Compound, Symmetry, Case, Method, Remark, Result
NH3* on dmpd-precovered Ru(10-15) (1.2 dmpd/nm²), -, "1.69 nm² cell, dmpd: 2,4-dimethylpentadienyl", r²SCAN+rVV10//rev-vdW-DF2, the same calculation in rev-vdW-DF2 missed its lab check on clean surfaces; the clean surface's cell may differ in width, "change in adsorbate binding energy from the clean surface (positive = weakened, negative = strengthened) 0.14 eV"
gallium mononitride, -, "Sc-N pair (Sc_{Ga}–N_{i}), charge-state-specific ground-state geometry", HSE06, not checked against measurements, "lowest of the three principal elastic dipole components, charge -1, Fermi level pinned to the VBM (positive = lattice dilation) 14.0 eV; elastic dipole P_mid (intermediate eigenvalue, positive for outward expansion of the crystal), charge -1, E_F = VBM 17.5 eV; most positive principal value of the elastic dipole tensor for charge state -1, Fermi level pinned at the VBM (positive for an expansive defect) 29.6 eV"
otherwise H-covered Si(111), -, "reaction I* + H* → HI(g) (recombinative desorption) at two neighbouring top atoms (Ge-I and Ge-H), 1.15 nm² cell", rev-vdW-DF2//r²SCAN+rVV10, r2SCAN+rVV10 missed its lab check on barriers; no saddle was found, barrier height 2.71 eV
ZrC, Fm-3m, "Pt migration by the vacancy mechanism, on C's site, paired with a vacancy of C", r²SCAN, -, net Bader charge of the Pt atom in the transition state -1.28 e; local magnetic moment on Pt in the transition state 0 Bohr magnetons; relaxation volume at the saddle point 24.9 Å³; minimum Pt-C distance at the transition state 2.12 Å; minimum Pt-Zr distance at the transition state 2.55 Å